Simulation summary

rev-vdW-DF2 gives La2PoI2 in P-3m1, #164 a D_calc of 6.24 g/cm^3, an energy relative to the most stable decomposition products of 27 meV/atom and an electronic density of states at the Fermi level N(EF) of 0.61 per eV per atom. r²SCAN+rVV10 predicts that InCu3Te4 in P-4m2, #115 has a D_calc of 6.26 g/cm^3, an energy relative to the most stable decomposition products of 36 meV/atom, a cohesive energy per atom of 3.30 eV per atom and an electronic density of states at the Fermi level N(EF) of 0.44 per eV per atom. r2SCAN meta-GGA gives W5Mo3 in P4/mmm a D_calc of 15.87 g/cm^3, an energy relative to the most stable decomposition products of 4 meV/atom, a cohesive energy per atom of 7.10 eV per atom and an electronic density of states at the Fermi level N(EF) of 0.45 per eV per atom. r²SCAN+rVV10 gives Rb2TeSe4 in C2/m a D_calc of 4.57 g/cm^3, an energy relative to the most stable decomposition products of -26 meV/atom and a cohesive energy per atom of 2.89 eV per atom. r2SCAN meta-GGA gives AlGa3Sr2 in P-6m2, #187 a D_calc of 4.34 g/cm^3, an energy relative to the most stable decomposition products of 3 meV/atom, a cohesive energy per atom of 3.14 eV per atom and an electronic density of states at the Fermi level N(EF) of 0.41 per eV per atom. r2SCAN meta-GGA gives rhombohedral La2NiMnO6 in R-3 a D_calc of 7.01 g/cm^3, an energy relative to the most stable decomposition products of -44 meV/atom and a cohesive energy per atom of 6.12 eV per atom. r²SCAN+rVV10 predicts that TaNiGe in Pnma has a D_calc of 12.47 g/cm^3, an energy relative to the most stable decomposition products of -79 meV/atom, a cohesive energy per atom of 6.25 eV per atom and an electronic density of states at the Fermi level N(EF) of 0.45 per eV per atom. r²SCAN+rVV10 predicts that Be4CsP3 in P4/mmm, #123 has a D_calc of 3.22 g/cm^3, an energy relative to the most stable decomposition products of -36 meV/atom and a cohesive energy per atom of 3.84 eV per atom.